Computed values

crystal & system & method & result \\
\hline
aqueous [Au(HSO4)(H2O)3]²⁺ ion & square planar, singlet, ligand bound by 1 sulfuryl O, protonated at sulfuryl O; ligand, in any protonation state: sulfate & B3LYP-D4/C-PCM with no outer waters & distance from the most positive H to its bonded O atom 0.981 Å; zero-point vibrational energy 282.9 kJ mol⁻¹; gold coordination number (CN) 4 \\
[Sn(CH2N5)(OH)(H2O)2](aq) & distorted seesaw, singlet, ligand bound by 1 ring N; ligand, in any protonation state: 5-aminotetrazolate & B3LYP-D4/C-PCM with no outer waters & distance from the most positive H to its bonded O atom 0.971 Å; zero-point vibrational energy 300.5 kJ mol⁻¹; tin coordination number (CN) 4 \\
aqueous [Au(C2HO4)(H2O)3]²⁺ ion & square planar, singlet, ligand bound by 1 carboxyl O, protonated at carboxyl O; ligand, in any protonation state: oxalate & B3LYP-D4/C-PCM with no outer waters & distance from the most positive H to its bonded O atom 0.981 Å; zero-point vibrational energy 307.8 kJ mol⁻¹; gold coordination number (CN) 4 \\
aqueous [Ti(C4H3O5)(OH)3]²⁻ & distorted octahedral, singlet, ligand bound by 1 alcohol O and 2 carboxyl O; ligand, in any protonation state: L-malate & B3LYP-D4/C-PCM with no outer waters & distance from the most positive H to its bonded O atom 0.969 Å; zero-point vibrational energy 298.8 kJ mol⁻¹; titanium coordination number (CN) 6 \\
[Ru(CH2N5)(OH)(H2O)4](aq) & octahedral, singlet, ligand bound by 1 ring N; ligand, in any protonation state: 5-aminotetrazolate & B3LYP-D4/C-PCM with no outer waters & distance from the most positive H to its bonded O atom 0.971 Å; zero-point vibrational energy 437.4 kJ mol⁻¹; ruthenium coordination number (CN) 6 \\
[Ce(C3H2O4)(OH)(H2O)4]+ (solvent: water) & distorted pentagonal bipyramidal, singlet, ligand bound by 2 carboxyl O; ligand, in any protonation state: malonate & B3LYP-D4/C-PCM with no outer waters & distance from the most positive H to its bonded O atom 0.972 Å; zero-point vibrational energy 419.5 kJ mol⁻¹; cerium coordination number (CN) 7 \\
aqueous [Fe(NH2OH)2(H2O)4]²⁺ ion & octahedral, quintet, ligand bound by 1 O on N and 1 amine N, protonated at O on N and amine N; ligand, in any protonation state: hydroxylamine & B3LYP-D4/C-PCM with no outer waters & distance from the most positive H to its bonded O atom 0.971 Å; zero-point vibrational energy 482.4 kJ mol⁻¹; iron coordination number (CN) 6 \\
aqueous species Sn(C6H4O7)(H2O)²⁻ & distorted seesaw, singlet, ligand bound by 1 alcohol O and 2 carboxyl O; ligand, in any protonation state: citrate & B3LYP-D4/C-PCM with no outer waters & distance from the most positive H to its bonded O atom 0.969 Å; zero-point vibrational energy 338.0 kJ mol⁻¹; tin coordination number (CN) 4 \\
[BaBr(H2O)7]+ (solvent: water) & distorted dodecahedral, singlet & B3LYP-D4/C-PCM with no outer waters & distance from the most positive H to its bonded O atom 0.970 Å; zero-point vibrational energy 424.4 kJ mol⁻¹; barium coordination number (CN) 8 \\